Simulation summary

Q: What does transition-state theory with Eckart tunneling on r²SCAN-D4//ωB97X-D3(BJ) give for the gas-phase protolysis Si(CH3)3(N(CH3)2) + HCOOH → Si(CH3)2(N(CH3)2)(OCHO) + CH4 (remark: the same calculation in ωB97M-V missed its lab check on rates)?
A: The log₁₀ of the rate coefficient in cm³ molecule⁻¹ s⁻¹ at 100 °C in the high-pressure limit is -34.7, the log₁₀ of the rate coefficient in cm³ molecule⁻¹ s⁻¹ at 200 °C in the high-pressure limit is -30.7, the log₁₀ of the rate coefficient in cm³ molecule⁻¹ s⁻¹ at 300 °C in the high-pressure limit is -28.1 and the log₁₀ of the rate coefficient in cm³ molecule⁻¹ s⁻¹ at 400 °C in the high-pressure limit is -26.2.

Q: What does optB88-vdW//rev-vdW-DF2 give for the dissociation of adsorbed NBN into adsorbed BN and N on Rh(211) (remark: the same calculation in rev-vdW-DF2 missed its lab check; the barrier may be too low, as DFT didn't follow the whole path)?
A: The activation barrier relative to the adsorbed reactant is 0.66 eV.

Task: estimate the HSE06 on r²SCAN+rVV10 geometries result for antipolar orthorhombic (Pbca) Hf0.5Zr0.5O2 with Lu on 18.8% of the cation sites and compensating vacancies on 4.69% of the O sites (stress-free, one quasi-random Hf13Zr13Lu6O61 cell) (remark: not checked against measurements; the polar phase is strongly distorted; a more distorted form of the stress-free antipolar phase is lower).
Answer: highest occupied level relative to that of the polar Pca2_1 phase, aligned at the anions -0.08 eV and conduction band minimum relative to that of the polar Pca21 phase (aligned at the anions) 0.52 eV

Task: estimate the transition-state theory on r²SCAN+rVV10 result for the reaction O-H* + Ta(NMe2)5 → O-Ta(NMe2)4* + HNMe2 (Ta(NMe2)5 = pentakis(dimethylamido)tantalum) at a full inhibitor layer of (dimethylamino)trimethylsilane (bound by SiMe3(NMe2) + H* → SiC3H9* + C2H7N; 2.8 per nm²) on amorphous SiO2 with 4.1 OH per nm² (1.45 nm² cell, gas at 10 Pa) (remark: not checked against measurements; a higher saddle may lie on the way; one patch of a glass that a learned potential made; the slab has a lower form; with estimated vibrations).
Answer: log₁₀ of the net reaction rate per surface site (s⁻¹) at 150 °C, side reactions ignored -35.2, log₁₀ of the net reaction rate per surface site (s⁻¹) at 250 °C, side reactions ignored -29.3 and log₁₀ of the net reaction rate per surface site (s⁻¹) at 350 °C, side reactions ignored -25.3

Q: What does RPBE//rev-vdW-DF2 give for Al(N(CH3)2)(C2H5)2 adsorbed on Al/Sc-terminated Al3Sc(111) (remark: the same calculation in rev-vdW-DF2 missed its lab check)?
A: The E_ads (negative if bound) is -0.30 eV and the formation energy relative to Al(s), CH4(g), NH3(g) and H2(g) is 5.03 eV.

Q: What does r²SCAN+rVV10 give for Al/Ti co-doped HfO2 (12.5/6.25 cat.%, antipolar o-phase, Pbca) with 3.12% of its O sites vacant for charge balance (cell and ions relaxed to zero stress, single Hf26Al4Ti2O62 SQS cell)?
A: The average Bader charge of Al is 2.59 e, the average Bader charge of Hf is 2.72 e, the average Bader charge of Ti is 2.35 e and the average Bader charge of O is -1.38 e.

Q: What does r²SCAN give for an O atom (bonded to 1 Ga and 2 Zn; 2.83 Å from the defect) at interstitial H (charge -1; as a hydroxyl; nearest metals Zn at 2.5 Å, Zn at 2.5 Å, Zn at 3.2 Å, Ga at 3.6 Å and In at 3.6 Å) in underdense amorphous InGaZnO4 of density 4.75 g/cm³ (remark: such values missed their lab check; a learned potential made the glass; metals trap two of the electrons, and in HSE06 such forms are almost never as stable as charge +1)?
A: The ¹⁷O quadrupole coupling constant (C_Q) is -4.55 MHz and the EFG asymmetry parameter η is 0.69.

Task: estimate the r²SCAN result for diffusion of interstitial Cl in beta-gallium oxide (path: the lowest for long-range travel along one line, charge +1) (remark: a rival form or path lies close; not checked against measurements).
Answer: migration volume (positive if pressure raises the barrier) -2.0 Å³, slope of migration energy vs. tensile biaxial strain in the (001) plane 9 meV/% and strain sensitivity of the diffusion (migration) barrier, ∂Em/∂ε, uniaxial stress along [100], tension positive -69 meV/%

Task: estimate the transition-state theory on rev-vdW-DF2//r²SCAN+rVV10 result for the reaction butanal → C4H7O* + H* (as an enolate) on m-ZrO2(-111) hydroxylated with 4.5 bridging OH nm⁻² (1.33 nm² surface unit cell, gas-phase pressure of 10 Pa) (remark: this method missed its lab check on sticking probabilities; includes a rearrangement of the surface; with estimated vibrations).
Answer: log10 of the forward rate constant from the adsorbed state (s⁻¹) at 250 °C 7.2

Task: estimate the r²SCAN+rVV10 result for Pt adatom on free-standing single-layer 1H-MoS2 containing three empty S columns about one ring (at its adsorption site) (remark: this method missed its lab check).
Answer: atom–sheet distance, measured from the sheet's mid-plane 1.69 Å

Task: estimate the r²SCAN + T-matrix result for a substitutional Nb dopant (Nb(C)) in carbon (space group Fd-3m, no. 227) (net charge: -1, number of unpaired electrons: 2) (remark: not checked against measurements; leaves out scattering by the defect's spin or reorientation).
Answer: phonon frequency at the scattering resonance 5.1 THz

Q: What does HSE06 give for a vacant Zr site (Va(Zr)) in zircon (ZrSiO4) (+1 charge state, S = 1/2, symmetry close to C1) (remark: the state is in doubt)?
A: The spin population summed over all O atoms is 1.01 electrons, the spin population summed over all Si atoms is -0.01 electrons and the spin population summed over all Zr atoms is -0.01 electrons.

Q: What does B2GP-PLYP-D3(BJ)//ωB97X-D3(BJ) give for the gas-phase dissociative ionization e⁻ + MnCpF → MnF + Cp⁺ + 2 e⁻ (remark: not checked against measurements)?
A: The thermochemical threshold at 0 K is 11.48 eV.

Q: What does harmonic transition-state theory on r²SCAN+rVV10//rev-vdW-DF2 give for the surface reaction CH3NH* → CH3N* + H* on the Si-terminated PtSi(011) surface (axes b < a < c) (remark: the same calculation in rev-vdW-DF2 missed its lab check on barriers)?
A: The log10(kf/s⁻¹) at 200 °C is -5.9, the log10(kf/s⁻¹) at 300 °C is -2.6 and the log10(kf/s⁻¹) at 400 °C is -0.4.

Q: What does ωB97M-V without VV10//ωB97X-D3(BJ) give for gaseous InO2 (name: indium dioxide) (remark: not checked against measurements)?
A: The mean static electronic polarizability ⟨α⟩ is 6.33 Å³.

Q: What does harmonic transition-state theory on optB88-vdW//rev-vdW-DF2 give for SiI3N(C(CH3)(NCH(CH3)2))(CH(CH3)2)* → SiI2N(C(CH3)(NCH(CH3)2))(CH(CH3)2)* + I* on Si-terminated NiSi2(111) (remark: the same calculation in rev-vdW-DF2 missed its lab check on barriers; the barrier may be too low, as DFT didn't follow the whole path)?
A: The log₁₀(k_−1/s⁻¹), reverse step, per site with θ = 1 for each reacting adsorbate, T = 300 °C is -1.7 and the log10 of the reactive sticking probability at 300 °C is -2.9.